Simulation summary

Calculations on H₂O₂ + GeH(OH)(GeH₃)₂ → H₂O + GeH(OH)(GeH₃)(OGeH₃) (in water) (in pure water, 1 M undissociated molecules, continuum solvation only) with LC-ωPBE-D3(BJ)/SMD//B3LYP-D4 (remark: checked against only a few measurements) yield a Gibbs energy of reaction at 25 °C of -366.3 kJ/mol.
With PBE0-D3(BJ)/SMD//B3LYP-D4, we obtain for HF + GeH(OH)(GeH₃)₂ → H₂O + GeHF(GeH₃)₂ (in water) (in pure water, 1 M undissociated molecules, continuum solvation only) (remark: checked against only a few measurements; the continuum hydrates HF too weakly) a Gibbs energy of reaction at 25 °C of -30.3 kJ/mol.